First-principles data

crystal	symmetry	system	functional	remark	result
Cd2Sn4STe5	P3m1	on the lattice of Sn4Ge2STe5	LDA	-	N(E) within ~0.4 eV of E_F 0.191 states/eV per atom
Ga2Tl3Na3N6	P-6	-	LDA	-	N(E) within ~0.4 eV of E_F 0.567 states/eV per atom
CrRhPtPd	P4mm	-	r2SCAN+rVV10	-	N(E) within ~0.4 eV of E_F 0.821 states/eV per atom; maximum spin magnetic moment on a single atom 2.777 μ_B
Al6AuAgTi8	I4/mmm	-	PBEsol	-	N(E) within ~0.4 eV of E_F 0.907 states/eV per atom
TiNi	P31m	-	LDA	-	N(E) within ~0.4 eV of E_F 1.160 states/eV per atom; maximum spin magnetic moment on a single atom 0.001 μ_B
NbTaCuSb3	I2_12_12_1	-	HSE06	-	N(E) within ~0.4 eV of E_F 0.405 states/eV per atom
Ga2Ni3Sc	P6_3/mmc	-	LDA	-	N(E) within ~0.4 eV of E_F 0.512 states/eV per atom
Pd18Ta2Cd3Mg	I4mm	-	SOGGA11	-	N(E) within ~0.4 eV of E_F 0.712 states/eV per atom
Zr3Ni4Si3Ge	Imm2	-3% biaxial strain in the (001) plane	AM05	-	N(E) within ~0.4 eV of E_F 0.402 states/eV per atom
Zr5ScN6	C2/m	at 4 GPa	BEEF-vdW	-	N(E) within ~0.4 eV of E_F 0.293 states/eV per atom
SnVS3Se	Ima2	+2% biaxial strain in the (001) plane	PBEsol	-	N(E) within ~0.4 eV of E_F 0.518 states/eV per atom; spin polarization around the Fermi energy 24.36 %; maximum spin magnetic moment on a single atom 0.737 μ_B; elastic strain energy 3.322 meV atom⁻¹; half-trace of the in-plane stress tensor (compression negative) 1.171 GPa
Al5NbTi6	Cmmm	+2.4% biaxial strain in the (010) plane	r2SCAN+SOC	-	N(E) within ~0.4 eV of E_F 0.816 states/eV per atom
Ir8Li3ZnGe4	I4/mmm	-	HSE06	-	N(E) within ~0.4 eV of E_F 0.167 states/eV per atom
GaAl2Zn3Co6	Cmmm	on the lattice of Ir6Zn3Al2Ga	PBEsol	-	N(E) within ~0.4 eV of E_F 1.267 states/eV per atom
Hf10Si6C	P-31m	-	SG4	-	N(E) within ~0.4 eV of E_F 0.507 states/eV per atom
FeGa4Al	I4/mcm	+1% uniaxial strain along [110]	PBEsol	-	N(E) within ~0.4 eV of E_F 0.603 states/eV per atom; spin polarization around the Fermi energy -15.18 %; maximum spin magnetic moment on a single atom 0.472 μ_B; elastic strain energy 0.520 meV atom⁻¹; applied uniaxial stress (σ > 0 for tension) 1.186 GPa
Sn3CuAg8	P3m1	at 2 GPa	rVV10	doubtful	N(E) within ~0.4 eV of E_F 0.366 states/eV per atom
Sc5In3	C2/m	-	PBEsol	-	N(E) within ~0.4 eV of E_F 1.119 states/eV per atom; relative energy E_rel (reference: P4/mmm structure) -12.20 meV atom⁻¹
PtMo2NbTe8	P2/m	-	r2SCAN+rVV10	-	N(E) within ~0.4 eV of E_F 0.674 states/eV per atom
Pt2Sn3Te10	P-3m1	-	HSE06+D3(BJ)	-	N(E) within ~0.4 eV of E_F 0.259 states/eV per atom
Al2In4N3Sb3	P3m1	on the lattice of In4Al2N3As3	r2SCAN	-	N(E) within ~0.4 eV of E_F 0.217 states/eV per atom
C6H12AgN2O8	P-1	+2.4% biaxial strain in the (001) plane	LDA	-	N(E) within ~0.4 eV of E_F 0.097 states/eV per atom
FeB-type HfSi	-	-	PBEsol	-	N(E) within ~0.4 eV of E_F 0.265 states/eV per atom
Al3In3PSb5	Pmm2	-	LDA (VWN)	-	N(E) within ~0.4 eV of E_F 0.403 states/eV per atom
Ti3ZrS3Se5	Cm	-	LDA	doubtful: the average over energy may be far from the value at the Fermi level itself, and can even change the other way	N(E) within ~0.4 eV of E_F 0.335 states/eV per atom
In8Ge3	C2/m	+3.6% biaxial strain in the (001) plane, other dimensions held	vdW-DF-C09	doubtful	N(E) within ~0.4 eV of E_F 0.477 states/eV per atom
Mo3Nb2Ta	I4/mmm	-	r2SCAN+SOC	-	N(E) within ~0.4 eV of E_F 0.695 states/eV per atom
In2Ag2Au7	C2/m	-0.5% uniaxial strain along [001]	r2SCAN	-	N(E) within ~0.4 eV of E_F 0.293 states/eV per atom
SnV2HfS8	P2/m	spins ferromagnetic	r2SCAN+D3(BJ)	-	N(E) within ~0.4 eV of E_F 0.378 states/eV per atom; spin polarization around the Fermi energy 79.44 %; maximum spin magnetic moment on a single atom 1.234 μ_B
Mo11W	Immm	+5.4% shear strain between [001] and [010]	PBEsol	-	N(E) within ~0.4 eV of E_F 0.642 states/eV per atom; elastic strain energy 15.80 meV atom⁻¹; shear stress τ 6.004 GPa
ordered HfSe1.75Te0.25	P3m1	-	HSEsol	-	N(E) within ~0.4 eV of E_F 0.121 states/eV per atom
Fe5PdNi6	Cmmm	-1.5% uniaxial strain along [100]	r2SCAN	-	N(E) within ~0.4 eV of E_F 0.652 states/eV per atom; spin polarization around the Fermi energy -57.05 %; maximum spin magnetic moment on a single atom 3.013 μ_B